DFT (r2SCAN) run on Rb3YbF6 (P2_1/c) finished: volume = 20 Å³ per atom
DFT (r2SCAN) run on MgNi3Si2 (P6/mmm) finished: permittivity at 633 nm (ε1) = -5.4, permittivity at 633 nm (ε2) = 22
r²SCAN+rVV10 run on La6GeAs2Se3 (C2/m) finished: band centre from the Fermi level (filled shells, Se 4p) = -4.09 eV
r²SCAN+U+rVV10 shifted to the HSE06 gap run on K2PbMnCl6 (C2/m) finished: onset of direct absorption at 1 per μm = 4.58 eV, computed onset above band gap = 0.14 eV, onset of direct absorption at 10 per μm = 4.89 eV, direct absorption at 589 nm = 0.00 per μm, efficiency of an ideal solar cell 0.5 μm thick by direct absorption = 0.0 %
r²SCAN shifted to the HSE06 gap with spin–orbit coupling run on RbUO3I (P2_1/m) finished: computed onset above band gap = 0.00 eV, onset of direct absorption at 10 per μm = 2.47 eV, direct absorption at 589 nm = 0.00 per μm, efficiency of an ideal solar cell 0.5 μm thick by direct absorption = 18.2 %
r²SCAN with spin–orbit coupling run on CaCrZr2N4 (Cmcm) finished: orbital moments (spins along b, Cr) = -0.023 μB, orbital moments (spins along a, Cr) = -0.017 μB
r²SCAN+rVV10 run on Ag5AuTe6 (C2/m) finished: states at the Fermi level = 0.44 per eV per atom
r²SCAN shifted to the HSE06 gap run on PtSi3As2 (P1) finished: computed onset above band gap = 0.54 eV, onset of direct absorption at 10 per μm = 1.65 eV, direct absorption at 589 nm = 26 per μm, efficiency of an ideal solar cell 0.5 μm thick by direct absorption = 15.6 %
r²SCAN with spin–orbit coupling run on TlBeBr3 (C2/m) finished: r2SCAN gap with the coupling = 3.53 eV
r²SCAN+rVV10 run on TiV2Te6 (C2/m) finished: log moment slope with log volume = 0.49, hydrostatic bulk modulus = 33.0 GPa
DFT (r2SCAN) run on Ti2WSi2 (P4/mbm) finished: unscreened plasma energy of free electrons = 2.88 eV, least unscreened plasma energy over polarisations = 2.83 eV, lowest plasmon = 20.34 eV, sunlight absorbed by an opaque piece = 44 %, daylight through a 10 nm film = 24 %, width of hyperbolic range = 0.00 eV
DFT (r2SCAN) run on MoRh2Pt (Amm2) finished: states at Fermi level with spin-orbit coupling = 0.87 per eV per atom